First-principles data

Task: estimate the hybrid DFT (HSE06) result for N on O's site near the interface of amorphous HfO2 on amorphous InGaZn4O7 (2.9 Å into the amorphous InGaZn4O7 from interface 2, at a site bonded to 1 Ga + 3 Zn) (remark: one site in one model; includes a wider rearrangement of the stack; not converged with the cell's size; its depth differs with its charge; this method missed its lab check; includes rebonding).
Answer: vertical CTL (+5 → +4) referenced to the VBM of a-InGaZn4O7 2.76 eV, energy gained by relaxing the defect in charge state +4 from the geometry of charge state +5 1.72 eV and mass-weighted distortion ΔQ (+5/+4) 13.7 amu^½ Å

Q: What does hybrid DFT (HSE06) give for interstitial N atom in the vicinity of the a-Al2O3/a-InGaZn4O7 interface (d = 1.7 Å into a-InGaZn4O7 (interface 1), coordination 1 Al + 2 O for charge +3 and 1 O + 3 Zn for charge -1) (remark: one site in one model; one charge is only metastable; the glass itself may hold the carrier; not converged with the cell's size; its depth differs with its charge; this method missed its lab check)?
A: The vertical CTL (+1 → +2) referenced to the VBM of a-InGaZn4O7 is 0.90 eV, the energy gained by relaxing the defect in charge state +2 from the geometry of charge state +1 is 1.87 eV and the mass-weighted distortion ΔQ (+2/+1) is 4.5 amu^½ Å.